When Cl1 F47 Mn24 in P1 is calculated with r²SCAN+U, the density is 3.96 g/cm³ and the energy above competing phases is 6 meV/atom.